Calculated properties

C15H12N4O4 (P-1) / r2SCAN+SOC / valence spin splitting: 0.00 meV / valence spin splitting coefficient α: 0.00 eV Å / conduction spin splitting: 0.00 meV / conduction spin splitting coefficient α: 0.00 eV Å
C6H8BrN (Pnma) / r2SCAN+SOC / valence spin splitting: 0.00 meV / valence spin splitting coefficient α: 0.00 eV Å / conduction spin splitting: 0.00 meV / conduction spin splitting coefficient α: 0.00 eV Å
CsMgH3 (R-3m) / r2SCAN+SOC / valence spin splitting: 0.00 meV / valence spin splitting coefficient α: 0.00 eV Å / conduction spin splitting: 0.00 meV / conduction spin splitting coefficient α: 0.00 eV Å
BaAu2SiSe4 (I222) / r2SCAN+SOC / valence spin splitting: 17 meV / valence spin splitting coefficient α: 0.32 eV Å / conduction spin splitting: 0.00 meV / conduction spin splitting coefficient α: 0.18 eV Å